DFT results

## InGaZnO4 in the amorphous phase, Zn atom (bonded to 4 O at 1.85 to 2.40 Å), pristine structure from quench run 2
LAK on r2SCAN geometries results
remark: such values missed their lab check; a learned potential made the glass
⁶⁷Zn C_Q: 43.8 MHz